Compound  Space group  Theory  ħω_p [eV]  Root mean square (RMS) electron velocity on the Fermi surface [×10⁵ m/s]  ρ0λ product [×10⁻¹⁶ Ω m²]  Lowest Drude plasma frequency [eV]  Largest principal plasma frequency [eV]  ρλ product along the best axis [×10⁻¹⁶ Ω m²]
tetragonal AuFeSc2  #123  r²SCAN  5.52  4.79  9.18  4.87  5.82  7.79
tetragonal Ir2HfSi2  #139  r²SCAN  5.22  7.35  13.7  4.60  6.28  9.82
tetragonal ZnNiLa2C  #123  r²SCAN  4.29  4.48  12.6  3.77  5.19  8.25
Mg2In8Sn  P4/mmm  r²SCAN  7.06  11.1  11.5  6.85  7.16  11.2
monoclinic Ir2BaGe2  #14  r²SCAN  2.28  3.61  35.9  1.56  3.01  21.0
hexagonal Zn2PdMg3Y3  #189  r²SCAN  3.55  3.18  13.6  3.00  4.45  8.77
hexagonal SnNi2Mg  #194  r²SCAN  5.81  5.86  8.83  4.41  6.40  7.61
tetragonal Ir2YGe2  #139  r²SCAN  4.34  6.01  17.9  3.58  5.54  12.0
monoclinic Ir2Ba2Ge2B  #12  r²SCAN  3.06  5.08  27.9  1.77  4.24  15.1
rhombohedral RhSr2Ge  #160  r2SCAN+rVV10  4.09  5.30  16.4  2.19  4.76  12.5
orthorhombic In2Zr5Ge2  #64  r²SCAN  2.40  2.95  27.3  1.28  2.87  19.7
hexagonal Ni12Y2As7  #174  r²SCAN  1.99  2.00  27.6  1.35  2.87  14.6